Calculated properties

According to HSE, Cd2 S1 Te4 Zn3 [R3m] has a calculated E_g^dir of 1.051 eV. At the GGA-PBEsol level, a (11-20) slab of Al4 Ir2 Rh1 Ti1 [R-3m] (slab thickness = 10.7 Å) (remark: not the ground state) shows a magnetic moment per atom of 0.05 μB/atom. At the GGA-PBEsol level, As1 Ga4 In1 P4 [R3m] shows a V/N of 21.6 Å³/atom. At the HSE level, I at the Se position (I_Se) in Pb3 S2 Se1 [C2/c] (substitution level 1/6) shows a calculated largest eigenvalue gap in the neighborhood of the Fermi level of 0.878 eV and a calculated E_gap (HOMO-LUMO) of 0.000 eV. According to r²SCAN, a (100) slab of C1 Ge4 Sn1 [I-4m2] (3.8 Å film with H-terminated surfaces) has a slab thickness between the outermost non-H nuclei of 2.900 Å and a minimum interatomic distance excluding H atoms of 1.969 Å. According to PET-OMat-S (machine-learned potential), a neutral Pt-on-Ni antisite in CoPt2Ni [Pmm2] (32-atom cell, from the pure elements) has a defect formation energy of 0.07 eV. According to r²SCAN, HfFe2Al [Immm] (remark: doubtful: the cells may be in different spin or electronic states, so their differences needn't come from the stated change) has a V/N of 13.4 Å³/atom. According to GGA-PBEsol, a neutral vacancy on the Mo sublattice (V_Mo) (14-fold site) in Mo6 Ta5 Zr1 [C2/m] (24 atoms per supercell) (remark: doubtful: it relaxed to a cell whose proportions differ from the given one's by over 8%) has a mean density of states in a window of roughly ±0.4 eV centred on E_F of 0.937 states/eV per atom. At the PBEsol+DMFT level, ZrNbSn [I4/mmm] shows a largest local d moment surviving at long times in the paramagnet of 0.104 Bohr magnetons, a largest equal-time local magnetic moment of any d shell of 1.729 Bohr magnetons and a quasiparticle mass enhancement of 1.062. According to PET-OMat-S (machine-learned potential), Ca5 In4 Zn1 [P4/mmm] (remark: doubtful: it relaxed to a cell whose proportions differ from the given one's by over 8%) has a V/N of 28.0 Å³/atom. According to HISS, a (001) slab of Co1 Ru5 Sc6 [Immm] (slab thickness = 13.4 Å) (remark: doubtful: it includes the strain energy of another functional's geometry) has a surface energy of 2.18 J/m2. At the PET-OMat-S (machine-learned potential) level, a neutral vacancy on the Zr sublattice (V_Zr) (site 1 of 4) in C4 O1 Zr8 [P-4m2] (pure-element reservoirs, 26-atom supercell) shows a defect formation energy of 4.00 eV. At the DFT-LDA level, Al1 Mn2 Mo1 [Fm-3m] (remark: doubtful: it includes the strain energy of another functional's geometry) shows a formation energy of 0.08 eV/atom. At the r²SCAN+SOC level, a (100) slab of Au1 Ta1 W1 [P4/nmm] (slab thickness = 8.2 Å) shows a mean density of states in a window of roughly ±0.2 eV centred on E_F of 0.674 states/eV per atom. According to r²SCAN, AuCu2Sn3 [R-3c] has a mean density of states in a window of roughly ±0.4 eV centred on E_F of 0.322 states/eV per atom. According to r²SCAN, a neutral vacancy on the Cu sublattice (V_Cu) in Ag1 Cu2 Pd3 [P4/mmm] (pure-element reservoirs, 24-atom supercell) has a defect formation energy of 1.42 eV. According to GGA-PBEsol, Ba2 P1 Sb2 Sc2 [I4/mmm] has a bulk modulus B of 46 GPa. According to r²SCAN+rVV10, Sb substituting for As in BaLaNi2As2 [P-3m1] (1 in 8) has a substitutional energy of 0.65 eV. At the AM05 level, a (11-20) slab of Au1 Ga3 Sc2 [P3m1] (slab thickness = 6.5 Å) shows a mean density of states in a window of roughly ±0.2 eV centred on E_F of 0.790 states/eV per atom. At the PBEsol+SOC level, a (100) slab of Co1 P2 U1 [P4/nmm] (slab thickness = 3.7 Å) shows a magnetic moment per atom of 0.36 μB/atom. At the PET-MAD-S 1.6 (machine-learned potential) level, Cu2ZnGeTeSe3 [P1] shows a VRH shear modulus G of 25.89 GPa, a Hill-averaged Young's modulus of 67.75 GPa, a largest normal-mode wavenumber at the simulation cell's Brillouin-zone center of 234.1 cm^-1, a ΔH_mix relative to Cu2ZnGeTe4 (I-4) and Cu2ZnGeSe4 (I-4) of 10.97 meV per atom, a Hill-averaged Poisson ratio of 0.308 and an isotropic aggregate V_P of 4.066 km s⁻¹. According to TPSS, a (110) slab of B1 Mg3 N3 [P4/mmm] (slab thickness = 4.4 Å) has an IP of 4.15 eV. At the PET-OMat-S (machine-learned potential) level, Co4 Ge3 Si1 [Cm] shows a formation energy of -0.26 eV/atom. At the r²SCAN+rVV10 level, S at the Ge position (S_Ge) (5-fold site) in tetragonal Ru2Ge3 (substitution level 1/24) (remark: doubtful: this method may have relaxed the cell to another structure than the given one) shows a substitutional energy of 1.35 eV.